| Formula | Space group | System | Theory | Remark | Result |
|---|---|---|---|---|---|
| gas-phase dissociation Si(NEt2)(OMe)2 → Si(NEt2)(OMe) + OCH3 | - | - | PBE0-D3(BJ)//ωB97X-D3(BJ) | not checked against measurements | bond cleavage energy at 0 K 2.70 eV |
| dissociation of adsorbed SiI(CH3)3 into adsorbed Si(CH3)3 and I on Cu(111) | - | - | RPBE//rev-vdW-DF2 | - | E_a,app (from the gas-phase reactant) 1.26 eV |
| (Ga, La)-codoped w-AlN with Ga on 4.17% and La on 4.17% of cation sites | - | fully relaxed, single Al44Ga2La2N48 SQS | r2SCAN | - | c-axis longitudinal acoustic velocity with piezoelectric stiffening 10.27 km/s |
| the gas-phase reaction AsEt3 + NH3 → AsEt2(NH2) + C2H6 | - | - | transition-state theory on ωB97M(2)//PBE0-D3(BJ) | not checked against measurements; the barrier from the reactants' complex may be much higher | common logarithm of the pseudo-unimolecular rate constant in s⁻¹ at 200 °C with the co-reactant at 100 Pa -27.1; common logarithm of the pseudo-unimolecular rate constant in s⁻¹ at 300 °C with the co-reactant at 100 Pa -21.9; common logarithm of the pseudo-unimolecular rate constant in s⁻¹ at 400 °C with the co-reactant at 100 Pa -18.2 |
| dissociation step *CCHCHCO → *CHCHC + *CO on the (211) facet of Ir | - | - | rev-vdW-DF2 | this method missed its lab check | activation energy (E_a) relative to the adsorbed reactant state 0.28 eV |
| 4H-SiC | No. 186 | Ni-for-Si substitution, at a hexagonal (h) Si lattice site, total spin moment 3 μB in the -1 charge state and 2 μB in the -2 charge state | HISS | such values missed their lab check | photon energy of vertical emission on electron capture at charge -1, if radiative 0.98 eV; vertical photoionization energy for electron emission from charge state -2 1.66 eV; vertical emission energy for recombination of a valence band hole with the defect in charge state -2 2.02 eV; vertical photoionisation energy for hole release from charge state -1 2.70 eV |
| dissociation of adsorbed CH3 into adsorbed CH2 and H on Mo(110) | - | - | harmonic transition-state theory on r2SCAN+rVV10//rev-vdW-DF2 | the same calculation in rev-vdW-DF2 missed its lab check on barriers | log10 k_fwd (s⁻¹) at 200 °C 7.2; log10 k_fwd (s⁻¹) at 300 °C 8.3; log10 k_fwd (s⁻¹) at 400 °C 9.0; log10(k_rev/s⁻¹) at 300 °C, per site at unit coverages 3.7 |
| zero-bias MIM junction of FE Hf0.5Zr0.5O2(001) (Pca2_1) with Mo(110) on both sides | - | 8 cation planes thick, ordered alloy, bcc Mo strained to fit the film, abrupt single-domain model, polarization counted from cubic fluorite, with Ta in place of all the outermost cations and 1/2 O added for each outermost cation at its top interface, at the bottom electrode | PBEsol on r2SCAN+rVV10 geometries | the same calculation in r2SCAN+rVV10 missed its lab check; includes any change in the interface's bonding | switching-induced shift of the electron injection barrier (P away from minus toward the electrode) 0.16 eV |
| bond-breaking step that turns adsorbed Al(CH3)3F into adsorbed Al(CH3)3 plus fluorine adatom on Al/Rh-terminated RhAl(110) | - | - | rev-vdW-DF2 | this method puts whole depositions too far uphill | surface reaction energy ΔE, each adsorbate in its own cell 0.07 eV |
| an isolated pair of neutral Hf and Bi atoms | - | lowest electronic state found, relative to the separate atoms | scalar-relativistic ωB97M-V | not checked against measurements | pair potential V(r) at r = 1 Å 347.9 eV; pair potential V(r) at r = 1.1 Å 225.3 eV |
| AlN | - | O-for-N substitution, charge 0, spin 1/2, about Cs symmetry, nucleus: N with 4 Al at 1.87 to 1.89 Å, 1.89 Å from the atom with the most spin, mean of 4 alike | HSE06 | this charge is never the stable one | isotropic hyperfine parameter A_iso of ¹⁴N 32.0 MHz; b(¹⁴N) in A∥ = a + 2b 1.79 MHz; ¹⁴N nuclear quadrupole coupling constant -0.19 MHz; EFG asymmetry (V_xx − V_yy)/V_zz 0.87; atomic spin population (Voronoi partitioning) 0.053 electrons; local s-channel spin population (PAW-sphere projection) 0.010 electrons |
| Si | - | substitutional Sc impurity, spin state with total moment 0 μB for defect charge +1 and 1 μB for defect charge 0, metastable form of the defect at charge 0 | r2SCAN | it has rearranged away from the named sites | mass-weighted atomic displacement between the relaxed +1 and 0 charge states 1.56 amu^½ Å; maximum ionic displacement between the +1 and 0 charge states 0.18 Å |